Computed values

| Formula | Method | Remark | Enthalpy of bond dissociation at 298 K [kJ/mol] |
|---|---|---|---|
| gas-phase reaction La(OAc)3 → La(OAc)2 + OAc | ωB97M(2)//PBE0-D3(BJ) | not checked against measurements; the functionals disagree widely | 581.7 |